Simulation summary

According to AM05, aluminum replacing silicon (site 2 of 2) in HfZrSi<sub>2</sub>O<sub>8</sub> (I-4m2, no. 119) (on 1 of 6 sublattice sites) (remark: doubtful) has a total spin magnetic moment of the cell of 0.399 Bohr magnetons and a max. atomic spin moment m<sub>s</sub> of 0.042 Bohr magnetons.
According to PW91, a neutral indium-site vacancy in In<sub>3</sub>GaAs<sub>4</sub> (P-43m, no. 215) (simulation box of 32 atoms) (remark: doubtful) has a total spin magnetic moment of the cell of 0.002 Bohr magnetons and a max. atomic spin moment m<sub>s</sub> of 0.000 Bohr magnetons.
At the r2SCANh level, bismuth replacing tellurium (next to 4 Cd) in Cd<sub>2</sub>HgTe<sub>3</sub> (I-4m2, no. 119) (on 1 of 15 sublattice sites) (remark: doubtful) shows a total spin magnetic moment of the cell of 1.004 Bohr magnetons.
At the LAK level, a neutral W vacancy (site 1 of 2) in W3MoS8 (Imm2) (24-atom cell) (remark: doubtful: the moment doesn't fit the electron count, so bands are partly filled on this k-mesh) shows a total spin magnetic moment of the cell of 1.437 Bohr magnetons and a max. atomic spin moment m<sub>s</sub> of 0.419 Bohr magnetons.
According to PBE, lithium replacing zinc (site 1 of 2) in alpha-trizinc divanadate (on 1 of 6 sublattice sites) (remark: doubtful) has a total spin magnetic moment of the cell of 0.443 Bohr magnetons and a max. atomic spin moment m<sub>s</sub> of 0.034 Bohr magnetons.
According to PBE0, a neutral cerium-site vacancy in cerium(IV) oxide (CeO<sub>2</sub>) (I4<sub>1</sub>/amd, no. 141) (simulation box of 30 atoms) (remark: doubtful) has a total spin magnetic moment of the cell of 4 Bohr magnetons.
At the r2SCAN level, Zr substituting for Y in rock-salt YN (Fm-3m) (25% Zr) (remark: doubtful) shows a total spin magnetic moment of the cell of 0.184 Bohr magnetons and a max. atomic spin moment m<sub>s</sub> of 0.084 Bohr magnetons.
According to PBEsol, cadmium replacing lithium in lithium chloride (LiCl) (Immm, no. 71) (+1.5% biaxial strain in the (110) plane, 1/27 doping) has a total spin magnetic moment of the cell of 1 Bohr magnetons and a max. atomic spin moment m<sub>s</sub> of 0.311 Bohr magnetons.